[r²SCAN+rVV10] monoclinic arsenic triselenide, substitutional Mg on the As site (MgAs), site 4e (3 × Se, mean bond length 2.42 Å): shortest Mg–Se separation, defect charge +3 = 2.59 Å, distance of the Mg atom from the lattice site, charge +3 = 2.32 Å, shortest Mg–Se separation, defect charge +1 = 2.58 Å, distance of the Mg atom from the lattice site, charge +1 = 1.42 Å, shortest Mg–Se separation, defect charge -1 = 2.53 Å, distance of the Mg atom from the lattice site, charge -1 = 0.29 Å